α-cristobalite SiO₂(101) surface with 4.9 single silanols/nm², etch step (*O)3Si(OH) + HCOOH(g) → (*O)2Si(OCHO)(OH) + *OH (HCOOH breaking the Si-O back bond), lateral cell size: 1.63 nm² by RPBE//r²SCAN+rVV10 (remark: not checked against measurements) → adsorption energy before reaction (negative if bound) -0.37 eV, reaction energy (from the separated reactants to the product) 1.58 eV, reaction energy (from the separated reactants to the product, at the best site found) 0.49 eV
otherwise H-terminated Si(001)-(2×1), reaction SiH3Cl(g) → SiH3* + Cl* (dissociative adsorption) at the two atoms of one dimer (bare Si and bare Si), 2.36 nm² simulation cell by HSE06-D3(BJ)//r²SCAN+rVV10 with a ωB97M-V cluster correction (remark: not checked against measurements) → adsorption energy before reaction (negative if bound) -0.62 eV, reaction energy (from the separated reactants to the product) -2.53 eV
H/Si(001)-(2×1), reaction Si2H6(g) + H* → Si2H5* + H2(g) (exchange with a surface group; the molecule's Si atom gives one of its own H atoms to the leaving group, and takes the surface's) at a surface Ge atom next to Ge, 2.36 nm² simulation cell by rev-vdW-DF2//r²SCAN+rVV10 (remark: not checked against measurements) → adsorption energy before reaction (negative if bound) -0.35 eV, reaction energy (from the separated reactants to the separated products) -0.49 eV, reaction energy (from the separated reactants to the adsorbed products, before desorption) -0.54 eV, desorption energy of the gaseous product 0.05 eV
β-Si₃N₄ (0001) surface with NH₂ and NH densities of 6.0 and 6.0 nm⁻², respectively, reaction N-H* + Hf(NEtMe)4 → N-Hf(NEtMe)3* + HNEtMe (first ligand exchange), 1.50 nm² simulation cell by ωB97M-V//r²SCAN+rVV10 (remark: not checked against measurements) → adsorption energy before reaction (negative if bound) -1.04 eV, reaction energy (from the separated reactants to the separated products) -0.67 eV, reaction energy (from the separated reactants to the separated products, at the best site found) -0.87 eV, reaction energy (from the separated reactants to the adsorbed products, before desorption) -0.65 eV
LaF3(0001), ligand transfer F* + SiHCl(CH3)2 → Cl* + SiHF(CH3)2, which hands Cl to a top La atom (originally bonded to 9 F), 1.33 nm² cell by ωB97M-V//r²SCAN+rVV10 (remark: not checked against measurements) → adsorption energy before reaction (negative if bound) -0.65 eV, reaction energy (from the separated reactants to the separated products) -0.52 eV, reaction energy (from the separated reactants to the adsorbed products, before desorption) -0.28 eV
AlOF (amorphous), ligand transfer F* + TiCl4 → Cl* + TiFCl3, which hands Cl to a top Al atom (originally bonded to 4 F and 2 O), in-plane supercell area: 1.39 nm2 by HSE06-D3(BJ)//r²SCAN+rVV10 (remark: not checked against measurements; one site of one small amorphous model; the starting site has a lower form) → adsorption energy before reaction (negative if bound) -1.65 eV, reaction energy (from the separated reactants to the adsorbed products, before desorption) -0.65 eV, reaction energy (from the separated reactants to the separated products, in the surface's lowest form found) 0.05 eV
clean Ge(001)-2×1, reaction SiH3CH3(g) → SiH2CH3* + H* (dissociative adsorption) at neighbouring atoms of two dimers in one row (bare Ge and bare Ge), 2.56 nm² cell by HSE06-D3(BJ)//r²SCAN+rVV10 (remark: not checked against measurements) → adsorption energy before reaction (negative if bound) -0.58 eV, reaction energy (from the separated reactants to the product) -1.50 eV
monolayer MoSe2, etch step Cl2(g) → Cl (held as an anion, near the surface but with no covalent bond to it) + Cl (on 1 Se) (Cl2 breaking its Cl-Cl bond), in-plane supercell area: 1.51 nm2 by r²SCAN+rVV10 (remark: not checked against measurements) → adsorption energy before reaction (negative if bound) -0.29 eV, reaction energy (from the separated reactants to the product) 0.52 eV
clean MgO(100) surface, etch step CHF3(g) → CHF2 (on 1 Mg and 1 O) + F (on 1 Mg) (CHF3 breaking its C-F bond), lateral cell size: 1.41 nm² by HSE06-D3(BJ)//r²SCAN+rVV10 (remark: not checked against measurements) → adsorption energy before reaction (negative if bound) -0.33 eV, reaction energy (from the separated reactants to the product) -0.18 eV
bare m-HfO₂(001) surface, etch step *Hf + *OH + HBr(g) → *Hf-Br + H2O(g) (HBr turning OH into H2O; once the site has reacted with 1 HBr), in-plane supercell area: 1.06 nm2 by ωB97M-V//r²SCAN+rVV10 (remark: not checked against measurements; the reference surface relaxed to a lower form; the surface is metastable, as it has a lower form) → adsorption energy before reaction (negative if bound) -0.70 eV, reaction energy (from the separated reactants to the separated products) -0.16 eV, reaction energy (from the separated reactants to the adsorbed products, before desorption) -0.43 eV, desorption energy of the gaseous product 0.28 eV
otherwise H-covered Si(001)-2×1, with one C atom in the nearest like top site that isn't bonded to the site, reaction Si2H6(g) → SiH3* + SiH3* (dissociative adsorption) at the two atoms of one dimer (bare Si and bare Si), 2.36 nm² cell by HSE06-D3(BJ)//r²SCAN+rVV10 with a ωB97M-V cluster correction (remark: not checked against measurements) → adsorption energy before reaction (negative if bound) -0.53 eV, reaction energy (from the separated reactants to the product) -2.75 eV
hydroxylated wurtzite ZnO(0001) surface with a bridging OH density of 5.6 nm⁻², reaction O-H* + HfCl4 → O-HfCl3* + HCl (first ligand exchange), 1.08 nm² simulation cell by RPBE//r²SCAN+rVV10 (remark: not checked against measurements; a more strongly bound state lies off this path; the polar slab has an unscreened field) → adsorption energy before reaction (negative if bound) -2.12 eV